DFT results

## decomposition of chemisorbed or physisorbed AlF<sub>2</sub>I to surface-bound AlFI and F on Al/Ni-terminated NiAl(110)
r2SCAN+rVV10//rev-vdW-DF2 results
remark: the same calculation in rev-vdW-DF2 missed its lab check; a bond is so stretched that an adsorbate may be little more than its pieces; the top lies below the separated reactants or products
activation barrier from the adsorbed reactant: 0.94 eV

## bare W(110) substrate, ordered monolayer of the alkyne C14H26 (R-C≡CH → RCC* + ½ H2, R = dodecyl), 4.04 molecules/nm², 2 per cell
rev-vdW-DF2 results
number of gauche bonds in the tails: 0 per cell
mean number of bonds to the surface: 6 per molecule
mean bond length from the molecule's C to the surface's W: 2.22 Å

## CuAl<sub>2</sub> (I4/mcm), Cl interstitial, ground-state site, Cl–Al coordination number 4, chlorine uptake from HCl with H<sub>2</sub> evolution
r2SCAN+rVV10 on rescaled r2SCAN geometries results
remark: not checked against measurements
solution energy (without zero-point energy): 2.06 eV
solution energy (with zero-point energy from r2SCAN): 2.05 eV

## C–F bond cleavage in chemisorbed CF, leaving C and F adatoms on Rh(111)
r2SCAN+rVV10//rev-vdW-DF2 results
remark: not checked against measurements; the slab's lower magnetic state isn't used
reaction energy (each species adsorbed separately): 0.21 eV

## Hf<sub>2</sub>Si<sub>2</sub>O<sub>5</sub>N<sub>2</sub> with an amorphous structure, reaction Hf-N + NH3 → Hf-NH2 + H-N of one molecule with one Hf-N bond, at one 2 Å bond picked as typical, with the attacked Hf bonded to 5 O and 1 N, and the leaving N to 2 Si and 1 Hf at angles of 100° and 139° to the bond, with the molecule beside it, before it reacts
r2SCAN+rVV10 results
remark: a learned potential made the glass; other bonds change too
distance from the attacked Hf to the leaving N: 2.03 Å
distance from the attacked Hf to the molecule's N: 4.32 Å
distance from the molecule's N to the transferred H: 1.04 Å
distance from the leaving N to the transferred H: 2.66 Å

## adsorbed [Ru(acac)(CO)<sub>2</sub>] on the (0001) surface of ruthenium, acac: acetylacetonate
r2SCAN+rVV10//rev-vdW-DF2 results
remark: the same calculation in rev-vdW-DF2 missed its lab check
formation energy (against Ru(s), CH4(g), H2O(g) and H2(g)): 6.92 eV

## perovskite modification of SrTiO<sub>3</sub>, (001) film, -0.5% epitaxial strain, I4/mcm phase, pseudocubic a ≤ b, monodomain, at constant strain and T = 0 K
LDA results
remark: the same calculation in r2SCAN+rVV10 missed its lab check; a very soft mode makes the permittivity uncertain normal to the film; functionals disagree over twofold along one direction; functionals disagree on whether it's polar; omits the quantum motion that keeps real SrTiO3 non-polar
mean static permittivity: 600
static permittivity normal to the film: 940
static permittivity along a: 425
static permittivity along b: 425
static permittivity along c: 940

## NH<sub>4</sub>⁺-assisted Si–O cleavage by aqueous HF<sub>2</sub>⁻ in the Si(OH)<sub>2</sub>F-OSi(OH)<sub>3</sub> model of SiO<sub>2</sub>, 3 additional explicit water molecules, 1 M preassociated etchant, associative pathway
r2SCAN-D4/SMD//B3LYP-D4 results
remark: this method missed its lab check; the change with temperature is unreliable
log10 of the Eyring rate per bond in s⁻¹ (80 °C, 1 mol/L of preassociated etchant): 5.9

## aqueous conversion of [Cu(NO2)(H2O)3] (roughly tetrahedral, singlet, ligand bound by 1 N) to [Cu(NO2)(H2O)] (linear, singlet, ligand bound by 1 N), balanced by liquid water; ligand, in any protonation state: nitrite
LC-ωPBE-D3(BJ)/SMD//B3LYP-D4 with no outer waters results
remark: not checked against measurements
standard Gibbs energy change at 25 °C: -10.9 kJ/mol

## InGaZnO<sub>4</sub> quenched into the amorphous state at 270 K ps⁻¹, Zn atom (bonded to 4 O; to 3 O without the defect; 2.08 Å from the defect) at an O vacancy (charge +2; the missing O was bonded to 1 In and 3 Zn; nearest metals Zn at 1.9 Å, Zn at 2.1 Å, In at 2.6 Å, Zn at 2.9 Å and Ga at 3.3 Å)
LAK on r2SCAN geometries results
remark: such values missed their lab check; a learned potential made the glass; includes a lasting rearrangement of the glass
quadrupole coupling C_Q of ⁶⁷Zn: 29.0 MHz

## gas-phase reaction CH2CHCHCCCH2 → CH2CHCCCCH2 + H
RPBE//PBE0-D3(BJ) results
reaction enthalpy at 298 K: 337.4 kJ/mol

## HF-dosed β-Si<sub>3</sub>N<sub>4</sub>(0001) with 6.0 nm⁻² NH<sub>2</sub> and 6.0 nm⁻² NH, at HF coverage 2.7 nm⁻², surface unit cell of 1.50 nm²
r2SCAN+rVV10 results
number of broken back bonds in the cell: 0.0

## MeOH adsorbed on bare α-Al2O3(0001), adsorbed without dissociation, 0.73/nm²
r2SCAN+rVV10 results
adsorption energy (negative if bound): -1.62 eV

## Si2ON2 (Cmc21), Pd on Si's site
HSE results
remark: a further charge may be stable
highest stable charge: 1 e
lowest stable charge: -4 e

## H<sub>2</sub>O adsorbate on an unpassivated Si<sub>0.5</sub>Ge<sub>0.5</sub>(100) substrate, p(2×2) buckled-dimer reconstruction, adsorbed without dissociation, 0.82/nm²
RPBE-D3//r2SCAN+rVV10 results
remark: the same calculation in r2SCAN+rVV10 missed its lab check; one random arrangement of the alloy
adsorption energy (negative if bound): -0.53 eV

## In-Ga-Zn oxide (amorphous, 2:3:1 metal atomic ratio), Ga atom (bonded to 5 O; 2.63 Å from the defect) at an O vacancy (charge +2; the missing O was bonded to 1 In and 2 Ga; nearest metals In at 2.1 Å, Ga at 2.3 Å, Ga at 2.5 Å, Ga at 2.6 Å and Ga at 3.5 Å)
HSE06 on r2SCAN geometries results
remark: such values missed their lab check; a learned potential made the glass; the sign means little, as η is near 1
quadrupole coupling C_Q of ⁷¹Ga: -6.2 MHz